compound, symmetry, case, functional, result
WC-type MoP (11-20), -, 6.4 Å film, GGA-PBEsol, WF 4.61 eV
NiSi, -, "(001)-oriented slab, about 11 Å thick", r²SCAN, WF 4.46 eV
AgLi4Cl5, I4/mmm, -, GGA-PBEsol, Debye temperature derived from elastic moduli 311.8 K
TlAgTe (010), Pnma, 7.3 Å film, MACE-MPA-0 (machine-learned potential), γ_surf 0.17 J/m2